{"compound": "Na2GaAlO4", "space_group": "P-3m1, #164", "method": "DFT-r2SCAN", "calculated smallest direct gap [eV]": 2.106}
{"compound": "InAlN2", "space_group": "P3m1, #156", "system": "uniaxial strain ∥ [0001]: -3%", "measured": "Al0.5In0.5N (alloy, wurtzite, P63mc): optical gap 2.56 eV (film, sputtered on sapphire, degenerate n-type 10^20-10^21 cm-3, Burstein-Moss shifted)", "method": "PBE0@PBE", "calculated smallest direct gap [eV]": 2.913}